Simulation summary

berndtite (S2Sn) [P-3m1, No. 164], -1% equibiaxial strain in (0001)
functional: MACE-MPA-0+D3(BJ) (machine-learned potential)
mean atomic volume: 21.9 Å³/atom

Ti2W5 [Fmmm, No. 69], uniaxial [100] strain of +2%
functional: PBEsol
DOS within ~0.2 eV of EF: 0.858 states/eV per atom
ΔE vs. the undeformed cell: 6.063 meV/atom
uniaxial stress (tension positive): 6.053 GPa

CaF2-type CoSi2, -0.8% equibiaxial strain in (110)
functional: PET-MAD-S 1.6 (machine-learned potential)
lowest q = 0 optical phonon frequency ν_opt (minus sign if imaginary): 306.1 cm-1

SnSi5C6 [R3], -2.25% uniaxial strain along [1-100]
functional: r2SCAN
theoretical Eg: 2.52 eV

InN2Sc [P-3m1, No. 164], uniaxial [0001] strain of +2.4%, laterally clamped
functional: PBE
lowest q = 0 optical phonon frequency ν_opt (minus sign if imaginary): 65.71 cm-1

AsGaInN [R3m, No. 160]
functional: PET-OMat-S (machine-learned potential)
B0: 67 GPa

CaCu5-type LaNi5
functional: PBEsol
magnetic moment per atom: 0.21 μ_B/atom

Ag2CdMg [Fm-3m, No. 225]
functional: PBEsol+D3(BJ)
theoretical Eg: 0.00 eV

TiW4 [Fmmm, No. 69], +0.8% equibiaxial strain in (001)
functional: EAM (force field)
ΔE vs. the undeformed cell: 3.069 meV/atom
avg. in-plane stress (+ = tension): 3.737 GPa

Bi [Pmma, No. 51], P2/m symmetry prior to optimization
functional: PBE
average Fermi velocity: 15.77 10⁵ m/s

Fe2Ga3InMn10 [Pm, No. 6]
functional: PBE
magnetic moment per atom: 0.61 μ_B/atom

CoFe [R-3m, No. 166], R-3m symmetry prior to optimization
functional: PBE
DOS within ~0.2 eV of EF: 1.047 states/eV per atom
electron spin polarization in an energy window around EF: -62.24 %
maximum site-projected spin moment: 2.501 μ_B
experiment: CoFe (Pm-3m): ordered moment 2.9 μB (for Fe, ordered alloy, neutron diffraction and magnetometer)